Simulation summary

compound; symmetry; case; method; remark; result; measured
gold zinc aluminum telluride (AuZn2AlTe4); #121; -; DD-PBE0; -; calculated E_g 1.41 eV; -
CsH2P; #8; -; DFT (LDA); -; "harmonic mean of the directional hole effective masses 0.521 m₀; modulus of rigidity (Hill average) 11.57 GPa; Hill-averaged Young's modulus 28.66 GPa; ν (Hill average) 0.239; speed of sound (longitudinal, polycrystalline) 3.105 km s⁻¹"; -
intermetallic ScTiRe4; #216; -; DFT-PBEsol; -; "average DOS within approximately ±0.4 eV of the Fermi level 0.915 states/eV per atom; maximum zone-centre vibrational frequency of the computational cell 278.3 cm-1"; -
intermetallic Zr4MgSn; #97; -; PET-OMat-S (machine-learned potential); without LO-TO splitting; highest Γ-point phonon frequency 335 cm-1; -
lithium bismuth titanium oxide (LiBiTi2O6); #25; -; vdW-DF; doubtful: it includes the strain energy of another functional's geometry; ΔE_f -2.70 eV per atom; -
Mo2WRuCN; C2; -; PET-OMat-S (machine-learned potential); -; "maximum zone-centre vibrational frequency of the computational cell 758.4 cm-1; enthalpy of mixing ΔH_mix from the Imm2 end members Mo3RuCN and W3RuCN 9.801 meV per atom"; -
intermetallic YAgZn; #187; -; HSEsol+SOC; -; average DOS within approximately ±0.4 eV of the Fermi level 0.580 states/eV per atom; -
vanadium germanide (V5Ge); #65; -; SCAN+rVV10; -; average DOS within approximately ±0.2 eV of the Fermi level 0.836 states/eV per atom; -
ordered GaTe0.5S0.5; #160; -; DFT-PBEsol; without LO-TO splitting; highest Γ-point phonon frequency 198 cm-1; -
zinc phosphide (ZnP2); #164; -; r2SCAN+rVV10; -; "mass density 4.512 g cm⁻³; average nearest-neighbour interatomic distance 2.434 Å; a-axis lattice constant 3.382 Å; lattice parameter c 4.731 Å; mean Zn-site bond distance (CN = 12) 2.988 Å"; ZnP2 (phase not stated): density 3.51 g/cm³
ordered Sc0.375In0.375Al0.25N; #10; -; DFT-r2SCAN; -; volume 11.1 Å^3/atom; -
hafnium titanium niobium nitride (HfTiNbN3); #107; under 1.5 GPa pressure; DFT-PBEsol; without LO-TO splitting; highest Γ-point phonon frequency 640 cm-1; -